Simulation summary

r2SCAN predicts that Cs3TeF8 (space group I-42m) has an electrons per atom (filled shells, F 2p) of 5.6 and a band centre from the valence band top (filled shells, F 2p) of -3.79 eV.
r2SCAN gives Cr2GeN (space group Cmcm) an electrons per atom (filled shells, Cr 3d) of 4.8, a band centre from the Fermi level (filled shells, Cr 3d) of -2.74 eV, an electrons per atom (filled shells, Ge 4s) of 1.4, a band centre from the Fermi level (filled shells, Ge 4s) of -9.31 eV, an electrons per atom (filled shells, Ge 4p) of 2.8 and a band centre from the Fermi level (filled shells, Ge 4p) of -4.01 eV.
r2SCAN+rVV10 gives Tl2Pu2HfSe6 (space group C2/m) an electrons per atom (filled shells, Tl 6s) of 1.9, a band centre from the valence band top (filled shells, Tl 6s) of -5.00 eV, an electrons per atom (filled shells, Tl 6p) of 0.9, an electrons per atom (filled shells, Pu 6d) of 2.0, an electrons per atom (filled shells, Pu 5f) of 5.3 and a band centre from the valence band top (filled shells, Pu 5f) of -0.87 eV.
r2SCAN predicts that Ho2O2Se (space group P-3m1) has an electrons per atom (filled shells, Ho 5d) of 1.4, a band centre from the valence band top (filled shells, Ho 5d) of -3.59 eV, an electrons per atom (filled shells, O 2p) of 4.9, a band centre from the valence band top (filled shells, O 2p) of -3.55 eV, an electrons per atom (filled shells, Se 4p) of 4.7 and a band centre from the valence band top (filled shells, Se 4p) of -1.93 eV.
r2SCAN gives Sr2AuZn4Ge3 (space group P-4m2) an electrons per atom (filled shells, Ge 4p) of 4.0 and a band centre from the Fermi level (filled shells, Ge 4p) of -2.75 eV.
r2SCAN+rVV10 gives C12H22IPSi (space group P2_1) an electrons per atom (filled shells, Si 3p) of 1.9, an electrons per atom (filled shells, C 2p) of 3.4, an electrons per atom (filled shells, P 3p) of 2.5, an electrons per atom (filled shells, H 1s) of 0.6, a band centre from the valence band top (filled shells, H 1s) of -5.19 eV and an electrons per atom (filled shells, I 5p) of 5.7.
r2SCAN+U predicts that Pu2Br3F (space group C2/m) has an electrons per atom (filled shells, Pu 6d) of 1.0, a band centre from the valence band top (filled shells, Pu 6d) of -5.76 eV, an electrons per atom (filled shells, Pu 5f) of 5.9, a band centre from the valence band top (filled shells, Pu 5f) of -0.64 eV, an electrons per atom (filled shells, Br 4p) of 5.3 and a band centre from the valence band top (filled shells, Br 4p) of -5.30 eV.
r2SCAN gives YRuAsO (space group P4/nmm) an electrons per atom (filled shells, Y 4d) of 1.4, a band centre from the Fermi level (filled shells, Y 4d) of -4.63 eV, an electrons per atom (filled shells, Ru 4d) of 7.5, a band centre from the Fermi level (filled shells, Ru 4d) of -2.45 eV, an electrons per atom (filled shells, As 4s) of 1.6 and a band centre from the Fermi level (filled shells, As 4s) of -11.76 eV.
r2SCAN+rVV10 gives TlAg3TiSe4 (space group P-43m) an electrons per atom (filled shells, Tl 6s) of 1.9, a band centre from the valence band top (filled shells, Tl 6s) of -4.64 eV, an electrons per atom (filled shells, Tl 6p) of 0.9, an electrons per atom (filled shells, Ag 4d) of 9.8, a band centre from the valence band top (filled shells, Ag 4d) of -3.64 eV and an electrons per atom (filled shells, Ti 3d) of 2.8.
r2SCAN gives Y3MgIr2PtZn2 (space group Amm2) an electrons per atom (filled shells, Zn 3d) of 10 and a band centre from the Fermi level (filled shells, Zn 3d) of -7.28 eV.
r2SCAN gives HfZrCu6 (space group R-3) an electrons per atom (filled shells, Hf 5d) of 3.4, a band centre from the Fermi level (filled shells, Hf 5d) of -2.92 eV, an electrons per atom (filled shells, Zr 4d) of 3.4, a band centre from the Fermi level (filled shells, Zr 4d) of -2.82 eV, an electrons per atom (filled shells, Cu 3d) of 9.7 and a band centre from the Fermi level (filled shells, Cu 3d) of -3.66 eV.
r2SCAN gives La5In2 (space group Ibam) an electrons per atom (filled shells, La 5d) of 2.2, a band centre from the Fermi level (filled shells, La 5d) of -1.08 eV, an electrons per atom (filled shells, La 4f) of 0.1, a band centre from the Fermi level (filled shells, La 4f) of -0.75 eV, an electrons per atom (filled shells, In 5s) of 1.2 and a band centre from the Fermi level (filled shells, In 5s) of -5.31 eV.
r2SCAN gives Co3Sn5Ge (space group C2/m) an electrons per atom (filled shells, Ge 4s) of 1.6, a band centre from the Fermi level (filled shells, Ge 4s) of -8.52 eV, an electrons per atom (filled shells, Ge 4p) of 2.6 and a band centre from the Fermi level (filled shells, Ge 4p) of -3.23 eV.
r2SCAN gives NaNiPS4 (space group I4/mcm) an electrons per atom (filled shells, Ni 3d) of 8.8, a band centre from the valence band top (filled shells, Ni 3d) of -1.21 eV, an electrons per atom (filled shells, P 3p) of 2.8, an electrons per atom (filled shells, S 3p) of 4.6 and a band centre from the valence band top (filled shells, S 3p) of -3.53 eV.
r2SCAN gives La2NiGa8 (space group P4/mmm) an electrons per atom (filled shells, Ga 4s) of 1.2, a band centre from the Fermi level (filled shells, Ga 4s) of -5.99 eV, an electrons per atom (filled shells, Ga 4p) of 1.9 and a band centre from the Fermi level (filled shells, Ga 4p) of -3.20 eV.
r2SCAN gives MgPt (space group P4/mmm) an electrons per atom (filled shells, Pt 5d) of 9.4 and a band centre from the Fermi level (filled shells, Pt 5d) of -3.28 eV.
r2SCAN+rVV10 predicts that KHo2CuSe4 (space group Cmcm) has an electrons per atom (filled shells, K 3p) of 6.0, a band centre from the valence band top (filled shells, K 3p) of -13.73 eV, an electrons per atom (filled shells, Ho 5d) of 1.9, an electrons per atom (filled shells, Cu 3d) of 9.7, a band centre from the valence band top (filled shells, Cu 3d) of -1.95 eV and an electrons per atom (filled shells, Se 4p) of 4.8.
r2SCAN predicts that scandium(III) sulfide (space group C2/c) has an electrons per atom (filled shells, Sc 3d) of 1.6, an electrons per atom (filled shells, S 3p) of 4.8 and a band centre from the valence band top (filled shells, S 3p) of -2.27 eV.
r2SCAN predicts that La2PdGa3 (space group Fmmm) has an electrons per atom (filled shells, Ga 4s) of 1.1, a band centre from the Fermi level (filled shells, Ga 4s) of -6.31 eV, an electrons per atom (filled shells, Ga 4p) of 2.2 and a band centre from the Fermi level (filled shells, Ga 4p) of -2.03 eV.
r2SCAN+rVV10 predicts that Cs2U2PuTe6 (space group C2/m) has an electrons per atom (filled shells, Pu 5f) of 5.3, a band centre from the valence band top (filled shells, Pu 5f) of -1.14 eV, an electrons per atom (filled shells, Te 5s) of 1.7, a band centre from the valence band top (filled shells, Te 5s) of -10.76 eV, an electrons per atom (filled shells, Te 5p) of 4.5 and a band centre from the valence band top (filled shells, Te 5p) of -2.28 eV.
r2SCAN predicts that LaSc3Ag2 (space group P4/mmm) has an electrons per atom (filled shells, Ag 4d) of 9.7 and a band centre from the Fermi level (filled shells, Ag 4d) of -5.29 eV.
r2SCAN gives SrAlCmO4 (space group I4mm) an electrons per atom (filled shells, O 2p) of 5.1 and a band centre from the valence band top (filled shells, O 2p) of -2.34 eV.
r2SCAN predicts that La2YMnS5 (space group Cmc21) has an electrons per atom (filled shells, S 3p) of 4.7 and a band centre from the Fermi level (filled shells, S 3p) of -4.63 eV.
r2SCAN+U predicts that Cs2RbNpF8 (space group I-4m2) has an electrons per atom (filled shells, Np 5f) of 3.3, a band centre from the valence band top (filled shells, Np 5f) of -1.34 eV, an electrons per atom (filled shells, F 2p) of 5.6 and a band centre from the valence band top (filled shells, F 2p) of -2.23 eV.